Calculated properties

According to r2SCAN meta-GGA, Zn_Cu in CuIn2LiS4 (space group I-4) (substituted fraction x = 1/4) has a lattice constant a of 5.623 Å, a lattice constant c of 11.31 Å, a mean distance from the doped site to its 4 nearest neighbours of 2.356 Å and a change in volume per atom of 1.986 %.

According to r2SCAN meta-GGA, Pb5S2SeTe2 (space group Imm2) has a formation energy of -0.59 eV/atom.

At the DFT (PBEsol) level, the Al3NiTi2(10-10) surface (space group P6_3/mmc) (slab thickness = 8.8 Å) shows a work function of 4.06 eV.

According to DFT-LDA, Rb2TiCl4Br2 (space group I4/mmm) (remark: doubtful) has a hole mass (harmonic mean over directions) of 1.464 m_e.

According to r2SCAN+rVV10, the AlAuS2(010) surface (space group P2/c) (slab thickness = 10.6 Å) has a theoretical band gap of 1.67 eV.

At the DFT (PBEsol) level, the BaGa2MgZn(100) surface (space group I-4m2) (slab thickness = 9.1 Å) shows a work function of 3.34 eV.

At the DFT (PBEsol) level, a (001)-oriented slab of Ir6Mg5Ti (parent-cubic {110} orientation, thickness of about 13 Å, with replacement of the outermost magnesium by cadmium) shows a mean distance to the nearest neighbour of 2.611 Å, a height between the outermost atoms of 11.96 Å and a distance from a replaced site to the nearest atom of the rest of the film of 2.697 Å.

According to SCAN+rVV10, the AtCoO6Ra(11-20) surface (space group P312) (slab thickness = 10.4 Å) has an electron affinity of 5.13 eV.

At the DFT (PBEsol) level, neutral C_i in HfNiZn11 (space group P-1) (periodic cell with 26 atoms) shows a density of states within about 0.4 eV of the Fermi level of 0.280 states/eV per atom.

According to r2SCAN meta-GGA, neutral V_Fe (next to 13 Fe and 1 Rh) in Fe7Rh (space group R-3m) (periodic cell with 32 atoms) has a mean outward shift of the defect site's first shell of neighbours of -0.037 Å and a largest shift of a host atom of 0.122 Å.

According to DFT (PBEsol), CdSe2Tl2 (space group Pbam) has a formation energy of -0.25 eV/atom.

According to HSE06 hybrid DFT, the AsSSc2(11-20) surface (space group R-3m) (slab thickness = 5.6 Å) has a work function of 3.52 eV.

According to r2SCAN+SOC, neutral Ir_Zn (site 3 of 4) in CuIrZn6 (space group Pmm2) (periodic cell with 32 atoms) has a density of states within about 0.4 eV of the Fermi level of 0.329 states/eV per atom.

At the DFT (PBEsol) level, As2Rh (space group P2_1/c) shows a lattice constant a of 6.065 Å, a lattice constant b of 6.084 Å, a lattice constant c of 6.163 Å, a density of 8.108 g/cm³, a mean distance to the nearest neighbour of 2.437 Å and a β of the conventional cell of 114.4 °. In the lab, it shows a density of 8.127 g/cm³ (arsenopyrite, 298 K).

At the r2SCAN meta-GGA level, PtPd2Te6 (space group R-3) shows a density of states within about 0.2 eV of the Fermi level of 0.463 states/eV per atom.

According to DFT (PBEsol), S_N (next to 3 Hf and 3 Zr) in Hf3N8TiZr4 (space group R-3m) (substituted fraction x = 1/16) has a substitution energy of 2.93 eV.

According to TM, As substituting for Sb (site 1 of 3) in SbTe (space group P-3m1) (1 in 24) (remark: doubtful: it includes the strain energy of another functional's geometry) has a substitution energy of 0.38 eV.

At the r2SCAN meta-GGA level, neutral V_Cd in Cd2HgS2Te (space group Imm2) (30-atom cell, μi = μi(pure element)) shows a formation energy of 3.28 eV.

At the BEEF-vdW level, Rh_Os (site 2 of 2) in OsSi2 (space group Cmce) (substituted fraction x = 1/8) (remark: doubtful: it includes the strain energy of another functional's geometry) shows a substitution energy of 0.59 eV.

According to HSEsol+SOC, the (010) surface of LaNbO4 (space group P2/c) (5.7 Å film) has an ionization energy of 7.81 eV.

At the r2SCAN meta-GGA level, OTi5 (space group C2/c) shows a lattice constant a of 9.902 Å, a lattice constant b of 5.101 Å and a lattice constant c of 7.577 Å.

At the rVV10 level, Sn4GeS5Se5 (space group Cm) shows a volume of 24.6 Å³/atom.

According to r2SCAN+rVV10, Mn_Zn in CdTe2Zn (space group P-4m2) (substituted fraction x = 1/8) has a substitution energy of -0.08 eV.

According to DFT (PBEsol), the (100) surface of Ti2Au3 (space group P4/nmm) (11.8 Å film) has a surface energy of 2.06 J/m2.

According to HSE06 hybrid DFT, the Al2CuNi(110) surface (space group P4/mmm) (slab thickness = 4.1 Å) has a theoretical band gap of 0.00 eV.

At the r2SCAN meta-GGA level, AsBiTe3 (space group P2_1/m) shows a hole mass (harmonic mean over directions) of 0.481 m_e.

According to r2SCAN+SOC, Hf_Ta in AlCoIrTa (space group P4mm) (substituted fraction x = 1/8) has a density of states within about 0.4 eV of the Fermi level of 0.596 states/eV per atom.

According to DFT (PBEsol), ScHf2Ir9 (space group P4/mmm) has a density of states within about 0.4 eV of the Fermi level of 0.841 states/eV per atom.

According to r2SCAN+D3(BJ), the (110) surface of Sc5Rh4Sn (space group P4/mmm) (8.9 Å film) (remark: doubtful: it includes the strain energy of another functional's geometry) has a surface energy of 1.87 J/m2.

According to vdW-DF2, the CrGaMn2(110) surface (space group P4/mmm) (slab thickness = 8.0 Å) (remark: doubtful) has a work function of 4.65 eV.

At the vdW-DF2 level, the Bi2SY3(11-20) surface (space group P-3m1) (slab thickness = 8.4 Å) (remark: doubtful) shows a work function of 3.56 eV.

At the r2SCAN meta-GGA level, the La3Ni2Si3(110) surface (space group Cmcm) (slab thickness = 7.6 Å) shows a mean distance to the nearest neighbour of 2.483 Å, a distance between the film's outermost nuclei of 5.955 Å and a shortest distance between two atoms of 2.287 Å.